DFT results

interstitial Ti atom in Si-rich hydrogenated amorphous silicon nitride (a-SiN:H) containing 13 at.% H, charge +3, mean over cells' lowest sites by DFT (r2SCAN) (remark: this method missed its lab check; the glass is a bond-switching model; the guest binds to a flaw of the glass in some cells) => dNN of Ti 1.94 Å